Simulation summary

r²SCAN predicts that substitutional antimony complexed with substitutional tellurium in c-Si (q = +1) (remark: such values missed their lab check; one k-point can split like atoms by about 0.3 eV; the frozen core may make Si's shifts 10 to 20% too large) has an initial-state Si 2p core-level shift (CLS) in binding energy vs. pristine bulk, mean over 3 atoms 2.9 Å from the defect centre of 0.84 eV, an initial-state Si 2p core-level shift (CLS) in binding energy vs. pristine bulk, mean over 3 atoms 3.7 Å from the defect centre of 0.37 eV, an initial-state Si 2p core-level shift (CLS) in binding energy vs. pristine bulk, mean over 5 atoms 3.9 Å from the defect centre of 0.39 eV, an initial-state Si 2p core-level shift (CLS) in binding energy vs. pristine bulk, mean over 3 atoms 4.3 Å from the defect centre of 0.31 eV, an initial-state Si 2p core-level shift (CLS) in binding energy vs. pristine bulk, mean over 2 atoms 4.4 Å from the defect centre of 0.28 eV and an initial-state Si 2p core-level shift (CLS) in binding energy vs. pristine bulk, mean over 3 atoms 4.9 Å from the defect centre of 0.29 eV.

r²SCAN predicts that a vacancy on the oxygen sublattice complexed with a vacancy on the silicon sublattice in quartz (SiO2) (space group No. 154) (q = 0) (remark: such values missed their lab check; the pair came apart as it relaxed; the frozen core may make Si's shifts 10 to 20% too large) has an initial-state shift in Si 2p core-electron binding energy (ΔCEBE) from its perfect-crystal value, for a single atom 1.6 Å from the defect center of 0.62 eV, an initial-state shift in Si 2p core-electron binding energy (ΔCEBE) from its perfect-crystal value, for a single atom 2.5 Å from the defect center of 0.66 eV, an initial-state shift in Si 2p core-electron binding energy (ΔCEBE) from its perfect-crystal value, for a single atom 3.8 Å from the defect center of 0.56 eV, an initial-state shift in Si 2p core-electron binding energy (ΔCEBE) from its perfect-crystal value, for a single atom 3.9 Å from the defect center of 0.32 eV, an initial-state shift in Si 2p core-electron binding energy (ΔCEBE) from its perfect-crystal value, for a single atom 4.2 Å from the defect center of 0.56 eV and an initial-state shift in Si 2p core-electron binding energy (ΔCEBE) from its perfect-crystal value, for a single atom 5.4 Å from the defect center of 0.53 eV.

r²SCAN predicts that a sulfur atom occupying a silicon lattice site in 4H-SiC (4H structure, charge state +2, at the silicon site coordinated by 4 carbon atoms at 1.88 to 1.89 Å) (remark: such values missed their lab check; the frozen core may make Si's shifts 10 to 20% too large) has an initial-state Si 2p core-level shift (CLS) in binding energy vs. pristine bulk, mean over 11 atoms 3.1 Å from the defect centre of 0.95 eV.